| Compound | Space group | Method | Highest lattice vibrational frequency [cm⁻¹] | Highest Γ-point LO phonon wavenumber [cm⁻¹] | First moment of the normalized phonon density of states [cm⁻¹] | Debye temperature from the mean phonon frequency [K] | Maximum phonon gap [cm⁻¹] | Zero-point vibrational energy (ZPVE) [meV atom⁻¹] | measured |
|---|---|---|---|---|---|---|---|---|---|
| Th2S3-type Ti2O3 | Pnma | r2SCAN+U | 694 | 694 | 396 | 760 | 0 | 73.7 | Ti2O3 (corundum, R-3c): Debye temperature 674 K (calorimetric) |